| compound | space group | case | functional | θ$_{D}$ from elastic constants [K] |
|---|---|---|---|---|
| RbCaClBr2 | Cmcm | on the lattice of KCaClBr2 | PBEsol | 197.3 |
| Ti$_{4}$WCo | Cmmm, #65 | - | r2SCAN | 334.5 |